{"formula": "As1 Nb1 Ru1", "sg": "F-43m, cubic", "xc": "PBEsol", "formation energy [eV per atom]": -0.48}
{"formula": "Ca1 S2 Sr1", "sg": "R-3m, rhombohedral", "xc": "r2SCAN-L", "formation energy [eV per atom]": -2.37}
{"formula": "MgPtCuTl", "sg": "F-43m", "xc": "HSE06", "formation energy [eV per atom]": -0.31}
{"formula": "Al1 Ba1 Ga1 Sn2", "sg": "I-4m2, tetragonal", "xc": "PBEsol", "formation energy [eV per atom]": -0.35}
{"formula": "Ga2 Ir2 Mg1 Zn1", "sg": "P-3m1, trigonal", "xc": "LDA", "formation energy [eV per atom]": -0.34}
{"formula": "Hf1 Ir1 Ni1 Pt1", "sg": "Pmmm, orthorhombic", "xc": "r2SCAN", "formation energy [eV per atom]": -0.85}
{"formula": "Cs1 In1 S2", "sg": "I4/mcm, tetragonal", "xc": "r2SCAN", "formation energy [eV per atom]": -1.13}
{"formula": "Ni1 P2 Y1", "sg": "I-4m2, tetragonal", "xc": "r2SCAN", "formation energy [eV per atom]": -1.16}
{"formula": "Al1 Cd1 Sb1 Se1", "sg": "R3m, rhombohedral", "xc": "r2SCAN", "formation energy [eV per atom]": -0.55}
{"formula": "Cl2 Fr1 K1", "sg": "R-3m, rhombohedral", "xc": "PET-MAD-S 1.6 (machine-learned potential)", "formation energy [eV per atom]": -2.16}
{"formula": "ScAl2B6", "sg": "P6/mmm", "xc": "TM", "formation energy [eV per atom]": -0.37}
{"formula": "At3 La1", "sg": "Cmcm, orthorhombic", "xc": "HSE06+D3(BJ)", "formation energy [eV per atom]": -1.82}
{"formula": "Nb5 Ru1", "sg": "P4/mmm, tetragonal", "xc": "LDA+SOC", "remark": "doubtful: it includes the strain energy of another functional's geometry", "formation energy [eV per atom]": -0.10}
{"formula": "Ag2 Ba1 S2 Si1 Te2", "sg": "C2, monoclinic", "xc": "SevenNet-l3i5 (machine-learned potential)", "formation energy [eV per atom]": -0.71}
{"formula": "Ag1 Pd1 Sn2", "sg": "P4/mmm, tetragonal", "xc": "LDA", "remark": "doubtful: it relaxed to a cell whose proportions differ from the given one's by over 8%", "formation energy [eV per atom]": -0.14}
{"formula": "Y2WN4", "sg": "Fddd", "xc": "r2SCAN", "formation energy [eV per atom]": -1.45}
{"formula": "Mg2 Sb1 Sc1", "sg": "P4/mmm, tetragonal", "xc": "PBEsol", "formation energy [eV per atom]": -0.41}
{"formula": "Hg1 Mg2 S2 Se1", "sg": "R3m, rhombohedral", "xc": "PET-OMAD-S (machine-learned potential)", "formation energy [eV per atom]": -0.98}
{"formula": "Al2 In2 N1 P3", "sg": "C2, monoclinic", "xc": "HSE06", "formation energy [eV per atom]": -0.49}
{"formula": "Ag1 Pt2 Y1", "sg": "I4/mmm, tetragonal", "xc": "PBEsol", "formation energy [eV per atom]": -0.75}
{"formula": "Mg4 Rb1 Sb3", "sg": "P4/mmm, tetragonal", "xc": "HSE06", "formation energy [eV per atom]": -0.59}
{"formula": "S7 Te1 Zr4", "sg": "R3m, rhombohedral", "xc": "PBEsol", "formation energy [eV per atom]": -1.49}
{"formula": "Cr1 In1 Ru2", "sg": "R-3m, rhombohedral", "xc": "MACE-MPA-0 (machine-learned potential)", "remark": "not the ground state", "formation energy [eV per atom]": 0.13}
{"formula": "Ge2 In2 S7", "sg": "C2/m, monoclinic", "xc": "HSE06", "remark": "doubtful: it relaxed to a cell whose proportions differ from the given one's by over 8%", "formation energy [eV per atom]": -0.30}